Computed values

Within HSE06, the Al-Ta pair (Al(Hf)–Ta(Hf)) in polar orthorhombic HfO2 (Pca2_1) (charge +1, spin 1/2, about C1 symmetry, nucleus: Ta with 7 O at 1.93 to 2.26 Å, part of the defect, 4.19 Å from the atom with the most spin) (remark: transition-metal guests' couplings missed their lab check; the PAW potential made test molecules' isotropic parts too large; the electron may be partly the host's own; the isotropic part lacks core polarization; in a test radical the isotropic part was over 25% off the all-electron value) is found to have a smallest-magnitude principal value of the ¹⁸¹Ta hyperfine coupling tensor of -0.33 MHz, an A(¹⁸¹Ta) principal component (intermediate in magnitude) of -0.52 MHz and a ¹⁸¹Ta A-tensor principal component with the largest absolute value of 0.53 MHz.